Computed values

Compound & System & Method & Remark & Result \\
\hline
β-Si3N4(0001) with 6.0 OH and 6.0 NH per nm² & surface N atom (bonded to 2 H and 2 Si; donating 2 H bonds to O; 1.3 Å below the adsorbate-free surface's top heavy atom) beside intact adsorbed WF6, coverage 0.67 per nm² & r2SCAN+rVV10 & the surface is metastable, as it has a lower form; a bond of the surface opens & d_min(N–H) 1.03 Å; maximum bond distance r_max(N–H) 1.04 Å; N–Si bond length 1.83 Å; d_min(H···O) as H-bond donor 1.83 Å \\
hydroxylated α-cristobalite SiO2(101) (single silanols, 4.9 OH/nm²) & N atom (in ClH2NOV; bonded to 2 H and V; donating an H bond to O) of the adsorbed product of the step O-VOCl2* + NH3 → O-VOCl(NH2)* + HCl (earlier: VOCl3 binds at O-H and loses Cl as HCl), coverage 0.61 per nm² & r2SCAN+rVV10 & the product may have lower forms & d_min(N–H) 1.01 Å; maximum bond distance r_max(N–H) 1.02 Å; N–V bond length 1.80 Å; donated H-bond length (H···O) 2.11 Å; height above the topmost non-hydrogen atom of the adsorbate-free surface 1.3 Å \\